clean tungsten (110) surface, isopropoxodimethylaluminium adsorbed on a full inhibitor layer of aniline (bound by aniline → C6H6N* + ½ H2; 2.7 per nm²), less one molecule per cell,, 1.48 nm² cell by transition-state theory on r²SCAN+rVV10 (remark: not checked against measurements; with estimated vibrations) => Arrhenius Ea for molecular desorption at 250 °C 2.19 eV, log10 of the prefactor of molecular desorption in s⁻¹ at 250 °C 19.9, decadic logarithm of the molecular desorption rate constant in s⁻¹ at 150 °C -6.2, decadic logarithm of the molecular desorption rate constant in s⁻¹ at 250 °C -1.2, decadic logarithm of the molecular desorption rate constant in s⁻¹ at 350 °C 2.2